Simulation summary

At the PET-OMat-S (machine-learned potential) level, InGaAlAs3 (P3m1) shows a compression modulus of 57 GPa.
At the DFT (PBEsol) level, Rb$_{4}$ZrSe$_{4}$ (P$\bar{4}$3m) shows a compression modulus of 16 GPa.